Computed values

Crystal  Symmetry  System  Functional  Remark  Result  observed
Br3Cl3V2  P-62m  titanium substitutional on vanadium, 25% Ti-doped  N12-SX  -  net spin magnetisation per cell 7 μ_B; largest atomic spin magnetic moment 1.942 μ_B  -
intermetallic Cr4Al  I4/m  -  HSE03  -  DOS near EF (about ±0.2 eV) 0.496 states/eV per atom  -
Cd2MgSeTe2  Imm2  indium substitutional on cadmium (next to 2 Se and 2 Te), site fraction 1/10  PET-OMAD-S (machine-learned potential)  -  substitution energy 0.45 eV  -
intermetallic Pt4NiCu5  -  (100)-oriented film, ~13 Å thick, indexed on the ordered crystal's axes, outermost Cu replaced by Ag  BLYP  -  calculated VBM–CBM gap 0.00 eV  -
Nb3B2 (niobium boride)  P4/mbm  lutetium substitutional on niobium (6-fold site), 8.33% Lu-doped  r²SCAN  -  DOS near EF (about ±0.4 eV) 0.369 states/eV per atom  -
intermetallic ZrMnPt2  I4/mmm  (100) surface, 10.0 Å thick film  HSE06  doubtful: it includes the strain energy of another functional's geometry  surface formation energy 1.70 J m-2  -
Br4Cs3F4Rb  Amm2  -  mBEEF  doubtful  directionally averaged hole effective mass (harmonic mean) 3.269 m_e  -
In3GaAl2As6  Cm  neutral Al vacancy (site 1 of 2), 36-atom cell, from the pure elements  SevenNet-0 (machine-learned potential)  -  ΔEf 2.36 eV  -
body-centered cubic Mo  -  cadmium on a lattice site, site fraction 1/32  r²SCAN  doubtful  substitution energy 1.55 eV  -
Nb3Se4 (niobium selenide)  P63/m  phosphorus substitutional on selenium (6-fold site), site fraction 1/24  r²SCAN  -  substitution energy 0.11 eV  -
intermetallic Y6NiSn2  P-62m  neutral nickel-on-tin antisite, calculated in a cell of 27 atoms  HSE06  doubtful  net spin magnetisation per cell 10.54 μ_B  -
intermetallic Zr2TiZn3  -  (101)-oriented film, thickness ≈ 12 Å, indexed as {310} in the underlying cubic cell, Cd substituted for the outermost Zn  r²SCAN  -  calculated VBM–CBM gap 0.00 eV  -
PbSe  C2/m  -  rev-vdW-DF2  -  modulus of rigidity (Hill average) 12.59 GPa; Young's modulus (Voigt–Reuss–Hill average) 31.95 GPa; νH 0.269  PbSe (Fm-3m): shear modulus 25.4 GPa, Young's modulus 64.3 GPa (polycrystal, PECS sintered, resonant ultrasound spectroscopy), Poisson's ratio 0.29 (300 K, ultrasonic pulse-echo)
Sr2SnF8 (strontium tin fluoride)  C2/m  antimony substitutional on tin, site fraction 1/4  PBEsol0  -  calculated largest Eg near the Fermi energy 3.377 eV; calculated energy separation between the highest filled and lowest empty states 2.385 eV; net spin magnetisation per cell 1 μ_B; largest atomic spin magnetic moment 0.412 μ_B  -
SrO2 (strontium oxide)  Cmcm  yttrium substitutional on strontium, site fraction 1/12  HISS  -  calculated largest Eg near the Fermi energy 4.054 eV; calculated energy separation between the highest filled and lowest empty states 4.054 eV; net spin magnetisation per cell 1 μ_B; largest atomic spin magnetic moment 0.508 μ_B  -
GeMo4Si2V  I4/mcm  (101) surface, 4.3 Å thick film  r²SCAN  -  DOS near EF (about ±0.2 eV) 0.555 states/eV per atom  -